Calculated properties

Sn2AsTe in R-3m, Se substituting for Te, 1 in 7 by DFT-r2SCAN → unit-cell parameter a 4.213 Å, lattice constant c 21.24 Å, average distance from the dopant site to its 6 nearest neighbors 3.050 Å, volume change per atom -1.152 %
Fe2CoNi in Cm, neutral antisite iron on the nickel sublattice, periodic cell with 36 atoms by DFT-r2SCAN → DOS within ~0.4 eV of E_F 0.841 states/eV per atom, spin polarization around the Fermi energy -67.00 %, max. atomic spin moment m_s 3.037 Bohr magnetons
Ga5Al2P4Sb3 in Cm, Ge substituting for Sb (site 2 of 3), 1 in 9 by PET-OMat-S (machine-learned potential) → substitution energy 0.18 eV
Pb4SeTe3 in C2/m, neutral selenium vacancy, periodic cell with 48 atoms by DFT-r2SCAN → mean outward displacement of first-shell atoms from the defect site -0.117 Å, max. displacement of host atoms 0.386 Å
Bi8Te3 in C2/m, substitutional iron on the bismuth site (site 4 of 4), substitution level 1/24 by HSE03 (remark: doubtful: the moment doesn't fit the electron count, so bands are partly filled on this k-mesh) → computed E_gap (HOMO-LUMO) 0.000 eV, total magnetic moment per cell 3.5 Bohr magnetons, max. atomic spin moment m_s 3.405 Bohr magnetons
Ti4TaV3N4 in I4mm by DFT-r2SCAN → DOS within ~0.4 eV of E_F 0.488 states/eV per atom
CoAl12 (001) in Im-3, 3.7 Å thick film by DFT-HSE06 → work function Φ 3.98 eV
MgMo2Rh3 in P4/mmm by MACE-MPA-0 (machine-learned potential) → V/N 15.0 A^3/atom
Sr2MnPt7P3 in F222, substitutional antimony on the phosphorus site (4-fold site), substitution level 1/6 by DFT-r2SCAN → DOS within ~0.4 eV of E_F 0.390 states/eV per atom, spin polarization around the Fermi energy 8.50 %, total magnetic moment per cell 9.641 Bohr magnetons, max. atomic spin moment m_s 4.372 Bohr magnetons
V2WMoSi8 in P2/m, Nb substituting for V (site 2 of 2), 1 in 4 by DFT-r2SCAN → unit-cell parameter a 6.364 Å, unit cell dimension b 3.188 Å, lattice constant c 8.458 Å, average distance from the dopant site to its 10 nearest neighbors 2.634 Å, volume change per atom 2.026 %
LiO2 in Pbca by DFT-PBEsol → computed minimum direct band gap 0.301 eV
Li3ClI2 (100) in Imm2, 8.6 Å thick film by revTPSS → electron affinity 1.74 eV